Relaxed structures from a DFT study of interstitial Ni at the Si core of the basal 90° Shockley partial in SiC (P63mc)

They can include metastable forms and reference structures, such as a clean host or a free molecule. Learned potentials proposed many of the starting structures, and made any amorphous part.

The defect in the dipole's cell (C448NiSi448, charge -2), relaxed in r2SCAN:
897
Lattice="19.5304 -20.1947 -1.4829 17.7455 20.1947 1.5496 0 0 12.3107" pbc="T T T"
C 7.018 -2.984 -0.082
Si 5.343 -2.255 -0.097
C 19.128 -17.967 -0.004
Si 20.918 -17.343 -0.015
C 15.701 -15.424 0.015
C 20.997 -15.448 0.003
Si 17.471 -14.803 0.013
Si 22.785 -14.821 0.004
C 17.505 -12.908 0.025
C 22.821 -12.915 0.025
Si 15.738 -12.282 0.028
Si 21.045 -12.283 0.026
Si 26.393 -12.3 0.044
C 10.427 -10.428 0.03
C 15.735 -10.4 0.04
C 21.051 -10.39 0.039
C 26.401 -10.384 0.047
Si 13.96 -9.788 0.04
Si 19.27 -9.761 0.042
Si 24.621 -9.735 0.044
C 8.646 -7.963 0.006
Si 10.417 -7.367 0.039
C 31.832 -5.313 0.047
Si 6.939 -4.859 -0.031
Si 28.191 -4.542 0.038
C 33.791 -2.812 0.035
C 28.19 -2.581 0.023
Si 32.027 -2.14 0.039
C 13.935 -7.907 0.052
C 19.241 -7.866 0.055
C 24.613 -7.822 0.05
C 29.978 -7.813 0.053
Si 15.688 -7.264 0.058
Si 21.012 -7.23 0.054
Si 26.401 -7.156 0.051
C 10.409 -5.516 0.06
C 15.631 -5.379 0.077
C 20.946 -5.342 0.066
C 26.38 -5.24 0.055
Si 12.133 -4.825 0.08
Si 17.378 -4.729 0.075
Si 22.715 -4.69 0.067
C 12.077 -2.938 0.124
C 17.254 -2.837 0.091
C 22.553 -2.802 0.093
Si 15.464 -2.22 0.108
Si 20.747 -2.185 0.087
Si 26.198 -2.055 0.057
C 15.232 -0.334 0.133
C 20.52 -0.303 0.086
C 25.758 -0.231 0.126
Si 18.734 0.323 0.094
Si 23.998 0.358 0.084
Si 10.317 -2.411 0.152
Si 13.413 0.279 0.186
C 9.893 -0.576 0.449
C 8.31 -0.56 1.103
Si 7.893 -2.395 1.443
C 2.953 -0.318 1.429
Si 4.772 0.295 1.375
C 4.951 2.187 1.439
Si 6.784 2.773 1.442
Si 18.26 -17.333 1.537
C 23.668 -15.466 1.538
C 18.341 -15.44 1.548
Si 20.119 -14.81 1.545
Si 7.768 -7.361 1.539
C 7.781 -5.502 1.522
C 4.453 -2.879 1.454
Si 2.731 -2.214 1.463
C 29.676 -0.183 1.529
Si 36.716 0.334 1.541
Si 31.445 0.38 1.547
C 6.826 4.683 1.496
Si 10.431 10.456 1.543
C 15.807 12.311 1.537
C 21.104 12.278 1.536
Si 17.591 12.932 1.533
Si 22.875 12.88 1.536
Si 12.249 12.987 1.537
C 17.659 14.823 1.518
C 22.915 14.758 1.515
Si 14.119 15.491 1.523
Si 19.447 15.45 1.509
C 19.578 17.347 1.483
Si 17.836 17.996 1.493
Si 14.836 -14.785 1.556
C 14.86 -12.899 1.565
C 20.157 -12.911 1.562
C 25.494 -12.936 1.576
Si 13.09 -12.285 1.567
Si 18.386 -12.284 1.565
Si 23.717 -12.286 1.568
C 13.086 -10.414 1.576
C 18.387 -10.395 1.578
C 23.726 -10.382 1.579
Si 11.31 -9.82 1.571
Si 16.61 -9.769 1.581
Si 21.942 -9.749 1.58
Si 27.293 -9.73 1.589
C 11.298 -7.955 1.578
C 16.58 -7.879 1.594
C 21.922 -7.848 1.591
C 27.298 -7.805 1.59
Si 13.048 -7.307 1.593
Si 18.343 -7.245 1.596
Si 23.703 -7.2 1.591
Si 29.084 -7.148 1.59
C 13.011 -5.431 1.615
C 18.278 -5.358 1.61
C 23.653 -5.306 1.599
C 29.099 -5.22 1.585
Si 9.542 -4.924 1.601
Si 14.741 -4.756 1.62
Si 20.035 -4.713 1.608
Si 25.439 -4.63 1.598
Si 30.937 -4.644 1.58
C 14.636 -2.862 1.646
C 19.895 -2.823 1.623
C 31.027 -2.752 1.569
C 25.33 -2.745 1.603
Si 18.097 -2.202 1.63
Si 34.705 -2.182 1.565
Si 23.46 -2.149 1.61
Si 29.22 -2.023 1.562
C 17.882 -0.316 1.637
C 23.153 -0.28 1.618
C 34.93 -0.29 1.557
Si 21.377 0.335 1.618
C 10.505 2.087 1.644
C 15.92 2.204 1.633
C 21.229 2.23 1.605
C 31.608 2.275 1.56
C 26.431 2.37 1.594
Si 12.296 2.774 1.639
Si 17.685 2.839 1.616
Si 22.979 2.867 1.598
Si 33.374 2.879 1.557
Si 28.171 2.995 1.568
C 12.233 4.678 1.597
C 17.605 4.728 1.594
C 22.914 4.755 1.585
C 28.181 4.856 1.571
Si 8.63 5.297 1.559
Si 14.016 5.337 1.593
Si 19.373 5.364 1.587
Si 24.667 5.408 1.579
Si 29.95 5.435 1.57
C 8.639 7.229 1.553
C 13.99 7.245 1.572
C 19.335 7.258 1.572
C 24.642 7.286 1.573
C 29.956 7.311 1.577
Si 12.204 7.875 1.566
Si 17.557 7.88 1.57
Si 22.871 7.883 1.57
Si 28.179 7.903 1.576
C 12.208 9.786 1.551
C 17.552 9.771 1.555
C 22.858 9.758 1.559
Si 15.779 10.411 1.551
Si 21.092 10.391 1.553
Si 26.397 10.365 1.566
C 9.558 -3.092 1.663
Si 12.857 -2.262 1.672
Si 16.082 0.309 1.661
Si 26.624 0.498 1.675
C 12.564 -0.378 1.753
Si 10.699 0.186 1.887
Si 7.497 0.208 2.751
C 5.631 -0.36 2.884
Si 6.939 -4.859 3.047
C 7.019 -2.984 2.995
Si 5.343 -2.255 2.981
C 0.298 -0.302 3.005
Si 2.096 0.322 2.979
C 7.69 2.108 2.971
C 2.261 2.216 3
Si 4.068 2.831 2.987
Si 5.937 5.341 3.036
Si 22.079 15.418 3.046
C 16.93 17.362 3.04
C 19.127 -17.967 3.071
Si 20.917 -17.343 3.061
C 15.7 -15.425 3.092
C 20.997 -15.448 3.08
Si 17.47 -14.803 3.09
Si 22.785 -14.821 3.081
C 17.504 -12.908 3.102
C 22.821 -12.916 3.102
Si 15.737 -12.282 3.106
Si 21.046 -12.283 3.103
Si 26.393 -12.301 3.122
C 10.427 -10.429 3.108
C 15.735 -10.401 3.117
C 21.052 -10.388 3.116
C 26.401 -10.385 3.125
Si 13.959 -9.788 3.117
Si 19.27 -9.76 3.119
Si 24.62 -9.735 3.121
C 8.646 -7.963 3.084
C 13.934 -7.907 3.13
C 19.243 -7.864 3.132
C 24.614 -7.821 3.129
C 29.977 -7.813 3.131
Si 10.417 -7.367 3.116
Si 15.688 -7.264 3.135
Si 21.016 -7.227 3.132
Si 26.401 -7.158 3.13
C 10.409 -5.516 3.138
C 20.953 -5.338 3.142
C 31.826 -5.311 3.121
C 26.381 -5.245 3.134
Si 22.725 -4.686 3.14
Si 28.184 -4.547 3.124
C 22.591 -2.799 3.147
C 33.766 -2.809 3.102
C 28.174 -2.581 3.115
Si 26.197 -2.055 3.144
Si 31.987 -2.141 3.104
C 32.278 -0.26 3.089
Si 34.064 0.348 3.088
Si 28.799 0.521 3.054
C 34.228 2.241 3.093
C 23.849 2.254 3.138
C 29.013 2.388 3.102
Si 9.544 2.698 3.137
Si 20.343 2.849 3.143
Si 25.57 2.939 3.132
Si 30.769 2.926 3.1
C 9.529 4.633 3.116
C 14.928 4.714 3.137
C 20.266 4.737 3.127
C 25.544 4.814 3.121
C 30.819 4.809 3.107
Si 11.319 5.305 3.127
Si 16.703 5.356 3.129
Si 22.028 5.374 3.122
Si 27.302 5.444 3.112
C 11.311 7.228 3.107
C 16.668 7.254 3.111
C 21.993 7.262 3.111
C 27.294 7.312 3.114
Si 9.532 7.879 3.092
Si 14.884 7.878 3.109
Si 20.22 7.879 3.108
Si 25.52 7.894 3.112
C 9.539 9.8 3.082
C 14.884 9.775 3.093
C 20.209 9.764 3.094
C 25.511 9.76 3.105
Si 13.107 10.425 3.088
Si 18.441 10.402 3.091
Si 23.74 10.375 3.096
C 13.134 12.333 3.077
C 18.464 12.297 3.074
C 23.741 12.251 3.08
Si 14.927 12.949 3.074
Si 20.24 12.914 3.071
C 14.994 14.841 3.063
C 20.3 14.804 3.052
Si 16.794 15.466 3.055
C 15.631 -5.38 3.154
Si 12.133 -4.825 3.158
Si 17.376 -4.73 3.152
C 12.077 -2.938 3.202
C 17.249 -2.838 3.167
Si 10.317 -2.411 3.23
Si 15.462 -2.22 3.185
Si 20.766 -2.185 3.153
C 15.23 -0.334 3.21
C 20.525 -0.304 3.156
C 25.749 -0.229 3.175
Si 18.736 0.322 3.168
Si 23.995 0.357 3.157
C 13.233 2.173 3.189
C 18.585 2.217 3.155
Si 15.007 2.821 3.168
Si 13.412 0.28 3.264
C 9.893 -0.576 3.527
C 8.31 -0.56 4.18
C 4.453 -2.879 4.532
Si 7.893 -2.395 4.521
Si 2.732 -2.214 4.541
C 2.953 -0.318 4.507
Si 4.772 0.294 4.453
C 4.951 2.187 4.516
Si 6.784 2.773 4.52
Si 18.264 -17.331 4.613
C 23.667 -15.466 4.615
C 18.343 -15.438 4.625
Si 14.838 -14.784 4.634
Si 20.12 -14.81 4.622
C 14.861 -12.897 4.643
C 20.157 -12.91 4.639
Si 13.09 -12.285 4.645
Si 18.386 -12.283 4.642
Si 23.717 -12.286 4.646
Si 11.311 -9.82 4.649
Si 7.768 -7.361 4.617
C 7.781 -5.502 4.6
C 31.025 -2.751 4.648
Si 34.704 -2.183 4.631
Si 29.215 -2.022 4.65
C 34.927 -0.29 4.618
C 29.662 -0.182 4.611
Si 36.714 0.334 4.611
Si 31.436 0.379 4.626
C 31.605 2.274 4.636
Si 33.372 2.878 4.634
Si 28.167 2.991 4.646
C 6.826 4.683 4.574
C 28.18 4.853 4.649
Si 8.63 5.297 4.637
Si 29.948 5.433 4.648
C 8.639 7.229 4.631
C 19.336 7.257 4.649
Si 12.204 7.874 4.644
Si 17.558 7.88 4.647
Si 22.87 7.883 4.648
C 12.208 9.785 4.628
C 17.552 9.771 4.632
C 22.858 9.758 4.636
Si 15.779 10.41 4.629
Si 21.092 10.391 4.631
Si 26.397 10.365 4.644
Si 10.431 10.454 4.621
C 15.808 12.309 4.614
C 21.104 12.278 4.614
Si 17.591 12.931 4.611
Si 22.875 12.879 4.614
Si 12.248 12.987 4.613
C 17.66 14.822 4.595
C 22.915 14.758 4.593
Si 19.448 15.45 4.587
Si 14.113 15.492 4.598
C 19.581 17.347 4.56
Si 17.84 17.996 4.569
C 25.493 -12.936 4.654
C 13.086 -10.415 4.653
C 18.388 -10.394 4.655
C 23.726 -10.382 4.657
Si 16.61 -9.769 4.658
Si 21.942 -9.749 4.657
Si 27.293 -9.73 4.667
C 11.298 -7.955 4.656
C 16.58 -7.879 4.671
C 21.922 -7.848 4.669
C 27.298 -7.805 4.669
Si 13.048 -7.306 4.67
Si 18.343 -7.244 4.673
Si 23.703 -7.2 4.67
Si 29.084 -7.147 4.669
C 13.011 -5.431 4.693
C 18.278 -5.358 4.686
C 23.652 -5.306 4.677
C 29.098 -5.22 4.665
Si 9.542 -4.924 4.679
Si 14.741 -4.756 4.697
Si 20.036 -4.713 4.682
Si 25.438 -4.631 4.675
Si 30.936 -4.644 4.659
C 9.558 -3.092 4.741
C 14.636 -2.862 4.724
C 19.895 -2.823 4.686
C 25.327 -2.746 4.684
Si 12.857 -2.262 4.75
Si 18.098 -2.201 4.701
Si 23.457 -2.148 4.684
C 17.883 -0.316 4.711
C 23.141 -0.28 4.688
Si 16.082 0.31 4.737
Si 21.371 0.335 4.691
Si 26.611 0.493 4.708
C 10.505 2.087 4.722
C 15.92 2.204 4.709
C 21.227 2.23 4.683
C 26.426 2.37 4.67
Si 12.296 2.774 4.716
Si 17.685 2.839 4.692
Si 22.977 2.868 4.676
C 12.233 4.677 4.675
C 17.605 4.728 4.67
C 22.913 4.756 4.663
Si 14.016 5.337 4.671
Si 19.373 5.364 4.664
Si 24.666 5.409 4.66
C 13.99 7.244 4.65
C 24.642 7.286 4.652
C 29.955 7.309 4.654
Si 28.179 7.902 4.654
C 12.564 -0.378 4.831
Si 10.699 0.186 4.965
Si 7.497 0.208 5.829
C 5.631 -0.36 5.962
C 7.69 2.108 6.048
C 19.128 -17.966 6.148
Si 20.918 -17.342 6.138
Si 6.939 -4.859 6.125
C 7.018 -2.984 6.073
Si 5.343 -2.255 6.058
C 0.293 -0.302 6.08
C 32.314 -0.259 6.147
Si 2.094 0.323 6.056
C 2.26 2.216 6.076
Si 4.068 2.831 6.064
Si 5.937 5.341 6.114
Si 14.927 12.949 6.15
Si 20.24 12.914 6.149
C 14.994 14.841 6.136
C 20.3 14.804 6.13
Si 22.079 15.418 6.124
Si 16.794 15.466 6.13
C 16.93 17.362 6.109
C 15.707 -15.42 6.17
C 20.998 -15.447 6.157
Si 17.474 -14.8 6.167
Si 22.785 -14.821 6.158
C 17.506 -12.906 6.18
C 22.821 -12.915 6.18
Si 15.738 -12.281 6.183
Si 21.046 -12.283 6.18
Si 26.393 -12.301 6.2
C 10.427 -10.429 6.186
C 15.735 -10.4 6.194
C 21.051 -10.389 6.193
C 26.401 -10.384 6.204
Si 13.96 -9.788 6.195
Si 19.27 -9.76 6.196
Si 24.62 -9.735 6.199
C 8.647 -7.963 6.162
C 13.935 -7.907 6.207
C 19.241 -7.865 6.209
C 24.613 -7.822 6.207
C 29.978 -7.813 6.208
Si 10.418 -7.367 6.194
Si 15.688 -7.264 6.213
Si 21.012 -7.23 6.209
Si 26.401 -7.156 6.209
C 10.409 -5.516 6.216
C 15.632 -5.379 6.231
C 20.946 -5.342 6.219
C 31.832 -5.313 6.194
C 26.38 -5.241 6.213
Si 12.133 -4.825 6.236
Si 17.378 -4.729 6.229
Si 22.714 -4.69 6.214
Si 28.189 -4.54 6.21
C 17.254 -2.837 6.243
C 22.553 -2.802 6.203
C 33.789 -2.812 6.168
C 28.187 -2.577 6.209
Si 20.746 -2.184 6.22
Si 26.193 -2.054 6.229
Si 32.024 -2.141 6.169
C 20.517 -0.303 6.231
C 25.721 -0.234 6.209
Si 18.732 0.323 6.244
Si 34.082 0.349 6.155
Si 23.976 0.359 6.224
Si 28.813 0.521 6.162
C 18.581 2.217 6.232
C 34.235 2.243 6.167
C 23.845 2.257 6.218
C 29.019 2.391 6.178
Si 9.544 2.698 6.214
Si 15.007 2.821 6.245
Si 20.338 2.851 6.219
Si 25.571 2.935 6.209
Si 30.774 2.929 6.177
C 9.529 4.633 6.193
C 14.928 4.714 6.214
C 20.264 4.739 6.204
C 25.544 4.81 6.201
C 30.821 4.811 6.185
Si 11.319 5.305 6.205
Si 16.704 5.356 6.207
Si 22.026 5.377 6.199
Si 27.303 5.44 6.192
C 11.311 7.228 6.185
C 16.668 7.254 6.189
C 21.992 7.264 6.188
C 27.295 7.309 6.193
Si 9.532 7.879 6.17
Si 14.884 7.878 6.186
Si 20.219 7.88 6.186
Si 25.52 7.893 6.191
C 9.539 9.8 6.16
C 14.884 9.775 6.17
C 20.208 9.764 6.172
C 25.511 9.759 6.183
Si 13.107 10.425 6.165
Si 18.441 10.402 6.168
Si 23.74 10.374 6.174
C 13.134 12.333 6.153
C 18.464 12.297 6.152
C 23.741 12.25 6.158
C 12.077 -2.938 6.28
Si 10.317 -2.411 6.308
Si 15.465 -2.22 6.262
C 15.232 -0.334 6.288
Si 13.413 0.28 6.341
C 13.233 2.173 6.267
C 9.894 -0.576 6.605
C 8.31 -0.56 7.258
Si 4.771 0.295 7.53
C 4.451 -2.879 7.609
Si 7.893 -2.395 7.598
Si 2.729 -2.214 7.618
C 2.951 -0.317 7.585
C 4.95 2.187 7.594
Si 6.784 2.773 7.597
C 19.578 17.347 7.637
Si 17.835 17.996 7.645
Si 18.267 -17.33 7.692
C 23.667 -15.466 7.693
C 18.345 -15.437 7.703
Si 14.843 -14.78 7.711
Si 20.121 -14.809 7.7
C 14.862 -12.896 7.721
C 20.158 -12.91 7.716
C 25.493 -12.936 7.732
Si 13.091 -12.285 7.722
Si 18.387 -12.283 7.72
Si 23.717 -12.286 7.723
C 13.087 -10.414 7.731
C 18.388 -10.394 7.733
C 23.726 -10.381 7.735
Si 11.311 -9.82 7.727
Si 16.61 -9.769 7.736
Si 21.939 -9.752 7.735
Si 27.294 -9.726 7.746
C 11.298 -7.955 7.734
C 16.58 -7.879 7.749
C 21.917 -7.854 7.746
C 27.299 -7.798 7.748
Si 7.768 -7.361 7.694
Si 13.048 -7.306 7.748
Si 23.695 -7.207 7.747
Si 29.087 -7.141 7.746
C 7.781 -5.502 7.678
C 29.109 -5.219 7.74
Si 25.413 -4.648 7.746
Si 30.95 -4.637 7.731
C 25.206 -2.779 7.7
C 31.097 -2.751 7.699
Si 34.705 -2.182 7.71
Si 23.386 -2.149 7.736
Si 29.314 -2.013 7.718
C 34.927 -0.288 7.698
C 29.765 -0.162 7.656
Si 36.714 0.335 7.69
Si 31.501 0.393 7.685
Si 26.604 0.472 7.693
C 26.439 2.348 7.744
C 31.625 2.286 7.711
Si 33.386 2.886 7.71
Si 28.175 2.984 7.723
C 6.826 4.683 7.651
C 17.605 4.728 7.749
C 22.909 4.761 7.739
C 28.182 4.847 7.729
Si 8.63 5.297 7.715
Si 14.016 5.337 7.749
Si 19.373 5.364 7.742
Si 24.666 5.405 7.739
Si 29.95 5.433 7.725
C 8.639 7.229 7.709
C 13.99 7.244 7.728
C 19.336 7.258 7.727
C 24.642 7.284 7.731
C 29.955 7.309 7.732
Si 12.204 7.875 7.722
Si 17.557 7.88 7.725
Si 22.87 7.881 7.726
Si 28.178 7.902 7.732
C 12.208 9.786 7.706
C 17.552 9.771 7.71
C 22.858 9.757 7.714
Si 15.779 10.411 7.706
Si 21.092 10.39 7.709
Si 26.397 10.365 7.722
Si 10.431 10.456 7.699
C 15.807 12.311 7.691
C 21.104 12.278 7.692
Si 17.591 12.932 7.688
Si 22.875 12.879 7.692
Si 12.249 12.987 7.689
C 17.659 14.823 7.672
C 22.915 14.758 7.671
Si 14.118 15.491 7.672
Si 19.447 15.45 7.664
Si 18.342 -7.245 7.75
C 13.011 -5.43 7.77
C 18.277 -5.358 7.764
C 23.636 -5.321 7.754
Si 9.542 -4.924 7.756
Si 14.742 -4.756 7.775
Si 20.035 -4.713 7.761
C 9.558 -3.092 7.819
C 14.638 -2.862 7.801
C 19.899 -2.822 7.768
Si 12.858 -2.262 7.827
Si 18.099 -2.201 7.781
C 17.884 -0.315 7.791
C 23.128 -0.274 7.764
Si 16.083 0.31 7.816
Si 21.36 0.34 7.767
C 10.505 2.087 7.8
C 15.92 2.204 7.787
C 21.219 2.233 7.759
Si 12.296 2.774 7.794
Si 17.685 2.839 7.77
Si 22.967 2.877 7.75
C 12.233 4.677 7.753
C 12.565 -0.378 7.909
Si 10.699 0.186 8.042
Si 7.496 0.208 8.906
C 5.63 -0.36 9.04
Si 5.342 -2.255 9.136
Si 2.093 0.323 9.134
C 7.689 2.108 9.126
Si 4.067 2.831 9.142
C 19.129 -17.966 9.228
Si 20.918 -17.342 9.217
C 15.708 -15.418 9.248
C 20.998 -15.447 9.236
Si 17.475 -14.8 9.245
Si 22.786 -14.821 9.236
C 8.647 -7.962 9.239
Si 6.938 -4.859 9.202
C 7.018 -2.984 9.151
C 0.292 -0.301 9.159
C 32.314 -0.252 9.243
Si 34.086 0.35 9.242
Si 29.02 0.528 9.236
C 2.259 2.216 9.155
C 34.239 2.245 9.248
Si 5.937 5.341 9.192
Si 9.532 7.88 9.248
C 9.539 9.802 9.238
C 14.884 9.776 9.248
C 20.208 9.764 9.25
Si 13.107 10.427 9.243
Si 18.441 10.403 9.246
C 13.134 12.335 9.231
C 18.463 12.298 9.23
C 23.741 12.25 9.235
Si 20.239 12.915 9.227
Si 14.927 12.95 9.228
C 14.993 14.843 9.215
C 20.299 14.804 9.207
Si 22.078 15.418 9.201
Si 16.794 15.467 9.208
C 16.929 17.363 9.189
C 17.507 -12.906 9.257
C 22.821 -12.916 9.258
Si 15.739 -12.281 9.261
Si 21.045 -12.284 9.258
Si 26.393 -12.3 9.277
C 10.428 -10.429 9.262
C 15.735 -10.4 9.272
C 21.051 -10.391 9.272
C 26.401 -10.384 9.281
Si 13.96 -9.788 9.272
Si 19.269 -9.761 9.274
Si 24.622 -9.734 9.277
C 13.935 -7.907 9.285
C 19.239 -7.866 9.287
C 24.615 -7.819 9.284
C 29.979 -7.811 9.286
Si 10.418 -7.367 9.272
Si 15.688 -7.264 9.291
Si 21.011 -7.231 9.287
Si 26.403 -7.142 9.286
C 10.409 -5.516 9.293
C 15.632 -5.379 9.309
C 20.944 -5.343 9.298
C 31.832 -5.308 9.276
C 26.379 -5.213 9.29
Si 12.134 -4.825 9.313
Si 17.378 -4.729 9.308
Si 22.712 -4.694 9.296
Si 28.215 -4.5 9.279
C 17.255 -2.837 9.322
C 22.565 -2.801 9.304
C 33.788 -2.81 9.257
C 28.467 -2.611 9.266
Si 15.465 -2.22 9.341
Si 20.75 -2.183 9.31
Si 25.736 -2.067 9.301
Si 32.023 -2.138 9.259
Ni 27.424 -0.893 9.296
C 20.522 -0.301 9.315
C 25.642 -0.181 9.317
Si 18.734 0.324 9.326
Si 23.944 0.397 9.309
C 13.233 2.173 9.345
C 18.581 2.217 9.311
C 23.825 2.277 9.293
C 29.035 2.389 9.26
Si 9.544 2.698 9.292
Si 15.007 2.821 9.324
Si 20.338 2.851 9.3
Si 25.572 2.91 9.287
Si 30.792 2.936 9.256
C 9.529 4.633 9.271
C 14.928 4.714 9.292
C 20.264 4.739 9.283
C 25.546 4.796 9.276
C 30.826 4.814 9.262
Si 11.319 5.305 9.283
Si 16.704 5.356 9.285
Si 22.026 5.376 9.279
Si 27.301 5.438 9.268
C 11.311 7.229 9.262
C 16.668 7.254 9.267
C 21.992 7.263 9.267
C 27.293 7.308 9.269
Si 14.884 7.878 9.264
Si 20.219 7.88 9.264
Si 25.52 7.893 9.267
C 25.511 9.76 9.261
Si 23.74 10.374 9.252
C 12.078 -2.938 9.357
Si 10.318 -2.411 9.385
C 15.232 -0.334 9.366
Si 13.413 0.28 9.419
C 9.894 -0.576 9.682
C 8.31 -0.56 10.335
Si 4.771 0.295 10.608
C 4.451 -2.878 10.687
Si 7.893 -2.395 10.676
Si 2.729 -2.214 10.696
C 2.951 -0.317 10.663
C 4.95 2.187 10.672
Si 6.784 2.773 10.675
C 6.826 4.683 10.729
C 17.658 14.824 10.75
C 22.914 14.758 10.748
Si 19.447 15.451 10.742
C 19.577 17.348 10.715
Si 17.835 17.997 10.724
Si 18.266 -17.331 10.772
C 23.667 -15.466 10.771
C 18.344 -15.438 10.782
Si 14.84 -14.781 10.789
Si 20.121 -14.809 10.779
C 14.862 -12.896 10.798
C 20.158 -12.911 10.795
C 25.493 -12.936 10.809
Si 13.091 -12.284 10.8
Si 18.386 -12.283 10.799
Si 23.717 -12.286 10.801
C 13.087 -10.414 10.808
C 18.387 -10.395 10.811
C 23.726 -10.382 10.812
Si 11.311 -9.82 10.804
Si 16.61 -9.769 10.814
Si 21.939 -9.752 10.813
Si 27.294 -9.726 10.821
C 11.298 -7.955 10.811
C 16.58 -7.879 10.827
C 21.917 -7.854 10.824
C 27.299 -7.798 10.822
Si 7.768 -7.361 10.772
Si 13.048 -7.306 10.826
Si 18.342 -7.245 10.829
Si 23.695 -7.207 10.824
Si 29.087 -7.141 10.823
C 7.781 -5.502 10.755
C 13.011 -5.43 10.848
C 18.277 -5.358 10.843
C 23.636 -5.32 10.833
C 29.109 -5.219 10.819
Si 9.542 -4.924 10.834
Si 20.035 -4.714 10.841
Si 25.414 -4.648 10.838
Si 30.951 -4.638 10.818
C 31.099 -2.752 10.827
Si 34.706 -2.182 10.795
Si 29.318 -2.013 10.807
C 34.928 -0.288 10.784
C 29.786 -0.161 10.81
Si 36.715 0.335 10.771
Si 31.515 0.395 10.804
C 21.221 2.233 10.841
C 26.444 2.346 10.827
C 31.629 2.288 10.796
Si 17.685 2.839 10.849
Si 22.969 2.876 10.835
Si 33.388 2.887 10.791
Si 28.178 2.989 10.804
C 12.233 4.678 10.83
C 17.605 4.729 10.827
C 22.91 4.761 10.821
C 28.183 4.85 10.802
Si 8.63 5.297 10.792
Si 14.016 5.337 10.826
Si 19.373 5.364 10.821
Si 24.667 5.404 10.812
Si 29.951 5.434 10.803
C 8.639 7.23 10.786
C 13.99 7.245 10.806
C 19.335 7.258 10.805
C 24.642 7.283 10.806
C 29.956 7.31 10.809
Si 12.204 7.875 10.799
Si 17.557 7.881 10.803
Si 22.87 7.881 10.804
Si 28.179 7.902 10.808
C 12.208 9.786 10.784
C 17.552 9.771 10.788
C 22.858 9.757 10.792
Si 15.778 10.411 10.784
Si 21.092 10.39 10.786
Si 26.397 10.365 10.799
Si 10.432 10.457 10.776
C 15.807 12.311 10.769
C 21.104 12.278 10.769
Si 17.59 12.932 10.766
Si 22.875 12.879 10.769
Si 12.249 12.99 10.768
Si 14.118 15.493 10.753
Si 14.742 -4.756 10.853
C 9.558 -3.092 10.896
C 14.638 -2.862 10.879
C 19.899 -2.822 10.852
C 25.206 -2.777 10.901
Si 12.858 -2.262 10.905
Si 18.099 -2.201 10.861
Si 23.387 -2.149 10.871
C 17.884 -0.316 10.87
C 23.136 -0.274 10.858
Si 16.083 0.31 10.894
Si 21.365 0.339 10.858
Si 26.645 0.473 10.947
C 10.505 2.087 10.877
C 15.92 2.204 10.866
Si 12.296 2.774 10.872
C 12.564 -0.378 10.986
Si 10.699 0.186 11.12
Si 7.496 0.208 11.984
C 5.631 -0.36 12.117
C 0.293 -0.302 12.24
Si 2.094 0.323 12.213
C 7.69 2.108 12.203
C 2.26 2.216 12.233
Si 4.068 2.831 12.22
C 32.324 -0.259 12.343
Si 34.088 0.35 12.332
Si 28.845 0.529 12.281
C 34.237 2.244 12.329
C 29.027 2.398 12.339
Si 30.78 2.934 12.335
C 9.529 4.633 12.349
C 30.824 4.814 12.34
Si 5.937 5.341 12.27
Si 27.303 5.442 12.344
C 11.31 7.229 12.34
C 16.668 7.254 12.345
C 21.992 7.264 12.345
C 27.295 7.311 12.346
Si 9.532 7.88 12.325
Si 14.884 7.878 12.342
Si 20.219 7.88 12.342
Si 25.52 7.893 12.344
C 9.539 9.802 12.315
C 14.884 9.776 12.326
C 20.208 9.765 12.328
C 25.511 9.76 12.338
Si 13.107 10.427 12.321
Si 18.441 10.403 12.324
Si 23.74 10.374 12.329
C 13.134 12.335 12.309
C 18.463 12.298 12.307
C 23.741 12.251 12.313
Si 20.239 12.915 12.305
Si 14.927 12.95 12.307
C 14.994 14.842 12.294
C 20.299 14.804 12.285
Si 22.078 15.418 12.279
Si 16.794 15.467 12.287
C 16.93 17.363 12.27
C 13.233 2.173 12.422
C 18.582 2.217 12.39
C 23.851 2.256 12.368
Si 9.543 2.698 12.37
Si 15.007 2.821 12.401
Si 20.339 2.851 12.379
Si 25.577 2.931 12.363
C 14.928 4.714 12.37
C 20.265 4.738 12.362
C 25.546 4.807 12.351
Si 11.319 5.305 12.36
Si 16.704 5.356 12.363
Si 22.026 5.376 12.358
